Computed values

HF on F-precovered Ir(211) (12.8 F/nm²), surface cell area 1.09 nm² by r2SCAN+rVV10//rev-vdW-DF2 (remark: the same calculation in rev-vdW-DF2 missed its lab check on clean surfaces; the layer rearranges into a higher form than its reference, and a lower one may exist; an adsorbed state may be short-lived; it binds differently on the clean surface) -> shift in adsorption energy vs. the clean surface (positive if weaker) -0.24 eV
CH₃O_ad on the molybdenum (110) facet already bearing Cp ligands at a surface density of 2.3 nm⁻², surface cell area 1.75 nm² by RPBE//rev-vdW-DF2 (remark: the same calculation in rev-vdW-DF2 missed its lab check on clean surfaces; the clean surface's cell may differ in width) -> shift in adsorption energy vs. the clean surface (positive if weaker) 0.38 eV
Ru(cymene)(chd) adsorbed on Ru(0001) precovered with 3.8 NH per nm², 1.59 nm² cell, chd: 1,3-cyclohexadiene, cymene: p-cymene by r2SCAN+rVV10//rev-vdW-DF2 (remark: the same calculation in rev-vdW-DF2 missed its lab check on clean surfaces; it binds differently on the clean surface) -> shift in adsorption energy vs. the clean surface (positive if weaker) 1.01 eV
O2 adsorbed on Rh(111) precovered with 6.0 Cl per nm², 1.01 nm² cell by optB88-vdW//rev-vdW-DF2 (remark: the same calculation in rev-vdW-DF2 missed its lab check on clean surfaces; an adsorbed state may be short-lived) -> shift in adsorption energy vs. the clean surface (positive if weaker) 0.39 eV